{"compound": "Hf1 O4 Zr1", "space_group": "No. 65", "system": "lead-for-hafnium substitution", "method": "DD-RSH-CAM", "remark": "this charge state isn't settled", "distance from the Pb atom to its nearest neighbour, O (charge +2) [Å]": 2.03, "displacement of the Pb atom from the lattice site (charge +2) [Å]": 0.36, "distance from the Pb atom to its nearest neighbour, O (charge +1) [Å]": 2.10, "displacement of the Pb atom from the lattice site (charge +1) [Å]": 0.14, "distance from the Pb atom to its nearest neighbour, O (charge 0) [Å]": 2.12, "displacement of the Pb atom from the lattice site (charge 0) [Å]": 0.00}